First-principles data

| formula | case | theory | QTAIM atomic charge of As in the ground state [e] | change in As Bader charge relative to the perfect crystal [e] |
|---|---|---|---|---|
| GaAs | substitutional Se on the As site (Se_As), charge +1, atom: As with 4 Ga at 2.43 to 2.47 Å, 4.0 Å from the defect | DFT (r2SCAN) | -0.66 | 0.01 |